At the r2SCAN meta-GGA level, monoclinic In2SbGaAlAs5 in Cm, No. 8 (+4.5% [001] uniaxial strain) shows a first-shell Al bond distance (max.) of 2.521 Å and a mean strain normal to the load axis of -1.588 %. According to r2SCAN meta-GGA, orthorhombic AlFe2Zr2 in Immm, No. 71 has a first-shell Al bond distance (max.) of 2.547 Å. At the HSE06 hybrid DFT level, monoclinic ordered Ga0.4Al0.6As in Cm, No. 8 (-1.6% [100] uniaxial strain) shows a first-shell Al bond distance (max.) of 2.457 Å and a mean strain normal to the load axis of 0.331 %. According to r²SCAN+rVV10, AlB2N3 in Cm (-3% uniaxial strain along [100]) has a first-shell Al bond distance (max.) of 1.886 Å and a mean strain normal to the load axis of 0.228 %. According to HSE06 hybrid DFT, AlPO4 in P21 (-2.4% biaxial strain in the (001) plane) has a first-shell Al bond distance (max.) of 1.737 Å and an out-of-plane strain normal to (001) of 0.784 %. At the r2SCAN meta-GGA level, orthorhombic Al3N2P in Imm2, No. 44 (+0.8% (001) biaxial strain) shows a first-shell Al bond distance (max.) of 1.959 Å and an out-of-plane strain normal to (001) of -0.907 %. According to r2SCAN meta-GGA, monoclinic ordered ZnGa0.5Al0.5 in C2/m, No. 12 (pressure: 4 GPa) has a first-shell Al bond distance (max.) of 2.768 Å and a change in cell volume of -4.272 %. According to r2SCAN meta-GGA, hexagonal Al4SiC4 in P63mc, No. 186 (+0.75% [11-20] uniaxial strain) (remark: doubtful: a label or description may not fit the structure that was computed) has a first-shell Al bond distance (max.) of 2.156 Å. According to r2SCAN meta-GGA, Al2B3N5 in Imm2 has a first-shell Al bond distance (max.) of 1.870 Å. According to r2SCAN meta-GGA, orthorhombic In2Al2N2PAs in Pmm2, No. 25 (+2% (100) biaxial strain) has a first-shell Al bond distance (max.) of 2.018 Å and an out-of-plane strain normal to (100) of -1.517 %. According to HSE06 hybrid DFT, monoclinic AlGaSSe2 in Cc, No. 9 (-3% (001) biaxial strain) has a first-shell Al bond distance (max.) of 2.430 Å and an out-of-plane strain normal to (001) of 0.812 %. According to r2SCAN meta-GGA, monoclinic Al4GeO8 in C2/m, No. 12 (+2% [100] uniaxial strain) has a first-shell Al bond distance (max.) of 2.034 Å and a mean strain normal to the load axis of -0.483 %. According to r2SCAN meta-GGA, orthorhombic Al6P5As in C222, No. 21 (+0.8% [010] uniaxial strain) has a first-shell Al bond distance (max.) of 2.436 Å and a mean strain normal to the load axis of -0.258 %. At the r2SCAN meta-GGA level, orthorhombic Al3GaP2As2 in Pmm2, No. 25 (pressure: 1.5 GPa) shows a first-shell Al bond distance (max.) of 2.428 Å and a change in cell volume of -1.728 %. According to r2SCAN meta-GGA, orthorhombic Al2GaScN4 in Pmm2, No. 25 (+1.5% (001) biaxial strain) has a first-shell Al bond distance (max.) of 1.922 Å and an out-of-plane strain normal to (001) of -1.912 %. At the r2SCAN meta-GGA level, monoclinic Al2InScN4 in P2/m, No. 10 (pressure: 2 GPa) shows a first-shell Al bond distance (max.) of 2.103 Å and a change in cell volume of -0.848 %. At the r2SCAN meta-GGA level, Ta2AlCo5 in C222 (+1.2% uniaxial strain along [100]) shows a first-shell Al bond distance (max.) of 2.752 Å and a mean strain normal to the load axis of -0.271 %. According to r2SCAN meta-GGA, Al2NP in Pmc21 (-1% biaxial strain in the (010) plane) has a first-shell Al bond distance (max.) of 1.969 Å and an out-of-plane strain normal to (010) of 0.747 %. At the HSE06 hybrid DFT level, orthorhombic AlIn4P4As in Imm2, No. 44 (-1.5% (010) biaxial strain) shows a first-shell Al bond distance (max.) of 2.466 Å and an out-of-plane strain normal to (010) of 1.052 %. At the r2SCAN meta-GGA level, orthorhombic ordered Ga0.125Al0.875N in Cmmm, No. 65 (-2% (001) biaxial strain) shows a first-shell Al bond distance (max.) of 2.020 Å and an out-of-plane strain normal to (001) of 0.620 %. At the r2SCAN meta-GGA level, monoclinic ordered Al0.5Sc0.5N in C2/m, No. 12 (+1.5% (100) biaxial strain) shows a first-shell Al bond distance (max.) of 2.233 Å and an out-of-plane strain normal to (100) of -0.501 %. At the r2SCAN meta-GGA level, orthorhombic Al3GaN3P in Amm2, No. 38 (pressure: 1.5 GPa) shows a first-shell Al bond distance (max.) of 2.017 Å and a change in cell volume of -0.935 %. According to r2SCAN meta-GGA, AlB4N5 in Imm2 (at 3 GPa) has a first-shell Al bond distance (max.) of 1.825 Å and a change in cell volume of -0.875 %. According to DFT (PBEsol), Al4AsSbBi2 in P2/m (at 1 GPa) has a first-shell Al bond distance (max.) of 3.030 Å and a change in cell volume of -1.490 %.